Q: What does HSE06@PBE give for neutral Zr_Hf in HfZrO4 (No. 31) (24-atom cell)?
A: The computed largest energy gap near the Fermi level is 5.661 eV and the computed energy gap between occupied and unoccupied states is 5.661 eV.